Calculated properties

With MS2, we obtain for GaSiGe2 [P1] (P1 ordering, 62% unlike pairs) (remark: doubtful: it includes the strain energy of another functional's geometry) a heat of formation of 0.24 eV per atom.